compound & system & functional & remark & isotropic ⁶⁹Ga hyperfine coupling [MHz] & principal ⁶⁹Ga hyperfine value (smallest in size) [MHz] & principal ⁶⁹Ga hyperfine value (middle in size) [MHz] & principal ⁶⁹Ga hyperfine value (largest in size) [MHz] \\
\hline
amorphous InGaZnO4 of low density (5.24 g/cm³) & Ga atom (neighbours O at 1.82, 1.84 and 1.87 Å; nearest metal Zn at 2.89 Å; 1.75 Å from the defect) with the most spin in its sphere at an O vacancy holding one H (charge 0; as H on metal; the missing O was bonded to 1 Ga and 2 Zn; nearest metals Ga at 1.7 Å, Zn at 1.8 Å, Zn at 1.8 Å, In at 3.1 Å and Zn at 3.5 Å) & LAK on r²SCAN geometries & not checked against measurements; a learned potential made the glass; it may ionize in a larger cell; the isotropic part lacks core polarization; this form is never the stable one in HSE06 & 1129 & 1073 & 1073 & 1240 \\
a-GaZnO (Ga:Zn = 5:1) & Ga atom (neighbours O at 1.86, 1.91 and 1.91 Å; H at 1.95 Å; nearest metal Ga at 2.96 Å; 1.69 Å from the defect) with the most spin in its sphere at an O vacancy holding one H (charge 0; as H on metal; the missing O was bonded to 3 Ga; nearest metals Ga at 1.7 Å, Ga at 2.2 Å, Ga at 2.3 Å, Zn at 3.2 Å and Ga at 3.5 Å) & LAK on r²SCAN geometries & not checked against measurements; a learned potential made the glass; the isotropic part lacks core polarization; this form is never the stable one in HSE06 & 2801 & 2736 & 2739 & 2927 \\
amorphous Ga-Zn oxide (Ga:Zn = 1:1) & Ga atom (neighbours O at 1.84, 1.86 and 1.91 Å; H at 1.61 Å; nearest metal Ga at 2.86 Å; 1.55 Å from the defect) at an O vacancy holding one H (charge 0; as H on metal; the missing O was bonded to 2 Ga and 1 Zn; nearest metals Ga at 1.6 Å, Ga at 2.0 Å, Zn at 2.2 Å, Ga at 3.3 Å and Ga at 3.5 Å) & LAK on r²SCAN geometries & not checked against measurements; a learned potential made the glass; it may ionize in a larger cell; the isotropic part lacks core polarization; this form is never the stable one in HSE06 & -140 & -126 & -145 & -150 \\
amorphous In-Ga oxide (In:Ga = 1:5) & Ga atom (neighbours O at 1.89, 1.91, 1.93, 1.93 and 2.01 Å; nearest metal Ga at 2.87 Å; 3.29 Å from the defect) at an O vacancy holding one H (charge 0; as H on metal; the missing O was bonded to 3 Ga; nearest metals Ga at 1.8 Å, Ga at 1.9 Å, Ga at 2.2 Å, Ga at 3.3 Å and In at 3.9 Å) & LAK on r²SCAN geometries & not checked against measurements; a learned potential made the glass; the structure isn't a minimum in HSE06; the isotropic part lacks core polarization; this form is never the stable one in HSE06 & 130 & 125 & 126 & 140 \\
a-GaZnO (Ga:Zn = 1:2) & Ga atom (neighbours O at 1.79, 1.81 and 1.83 Å; nearest metal Zn at 3.04 Å; 1.88 Å from the defect) at an O vacancy (charge +1; the missing O was bonded to 1 Ga and 2 Zn; nearest metals Zn at 1.7 Å, Ga at 1.9 Å, Zn at 2.5 Å, Zn at 3.4 Å and Zn at 3.4 Å) & LAK on r²SCAN geometries & not checked against measurements; a learned potential made the glass; the isotropic part lacks core polarization; this form is never the stable one in HSE06 & 494 & 443 & 444 & 594 \\
amorphous In-Ga-Zn-O (In:Ga:Zn = 1:4:1) & Ga atom (neighbours O at 1.83, 1.88, 1.89 and 2.00 Å; nearest metal Ga at 2.93 Å; 2.23 Å from the defect) at an O vacancy (charge +1; the missing O was bonded to 1 In and 2 Ga; nearest metals Ga at 1.7 Å, Ga at 2.2 Å, In at 2.5 Å, Ga at 3.1 Å and Ga at 3.4 Å) & r²SCAN & not checked against measurements; a learned potential made the glass; this method's Ga and In couplings were 30 to 70% too small in two measured radicals; the isotropic part lacks core polarization; this form is never the stable one in HSE06 & 96.0 & 87.0 & 88.0 & 114 \\
amorphous Ga₂O₃ (a-Ga₂O₃) & Ga atom (neighbours O at 1.85, 1.86, 1.87 and 1.96 Å; nearest metal Ga at 3.03 Å; 2.27 Å from the defect) at an O vacancy (charge +1; the missing O was bonded to 3 Ga; nearest metals Ga at 1.7 Å, Ga at 2.3 Å, Ga at 3.1 Å, Ga at 3.3 Å and Ga at 3.6 Å) & HSE06 on r²SCAN geometries & not checked against measurements; a learned potential made the glass; this method's Ga and In couplings were 30 to 70% too small in two measured radicals; the isotropic part lacks core polarization; this form is never the stable one in HSE06 & -12.1 & -1.1 & -16.6 & -18.7 \\
amorphous Ga-Zn oxide (Ga:Zn = 2:1) & Ga atom (neighbours O at 1.83, 1.85, 1.87 and 1.88 Å; nearest metal Ga at 3.03 Å; 4.53 Å from the defect) at an O vacancy (charge +1; the missing O was bonded to 2 Ga and 1 Zn; nearest metals Ga at 1.7 Å, Ga at 1.8 Å, Zn at 2.2 Å, Zn at 3.0 Å and Ga at 3.0 Å) & r²SCAN & not checked against measurements; a learned potential made the glass; this method's Ga and In couplings were 30 to 70% too small in two measured radicals; the isotropic part lacks core polarization; this form is never the stable one in HSE06 & 59.0 & 56.2 & 56.6 & 64.1 \\
amorphous In-Ga-Zn oxide (In:Ga:Zn = 1:2:1) & Ga atom (neighbours O at 1.80, 1.90, 1.92, 2.02 and 2.20 Å; H at 2.19 Å; nearest metal In at 2.99 Å; 2.19 Å from the defect) at interstitial H (charge 0; as H on metal; nearest metals Zn at 1.8 Å, Ga at 2.2 Å, In at 3.2 Å, In at 3.3 Å and Ga at 3.3 Å) & LAK on r²SCAN geometries & a learned potential made the glass; the structure isn't a minimum in HSE06; the isotropic part lacks core polarization; this form is never the stable one in HSE06 & -107 & -98.0 & -110 & -114 \\
amorphous In-Ga-Zn-O (In:Ga:Zn = 1:3:2) & Ga atom (neighbours O at 1.80, 1.84 and 1.84 Å; nearest metal Ga at 3.01 Å; 1.86 Å from the defect) with the most spin in its sphere at an O vacancy (charge +1; the missing O was bonded to 1 In and 2 Ga; nearest metals Ga at 1.8 Å, Ga at 1.9 Å, In at 2.7 Å, Zn at 3.4 Å and In at 3.5 Å) & r²SCAN & not checked against measurements; a learned potential made the glass; this method's Ga and In couplings were 30 to 70% too small in two measured radicals; the isotropic part lacks core polarization; this form is never the stable one in HSE06 & 822 & 770 & 772 & 925 \\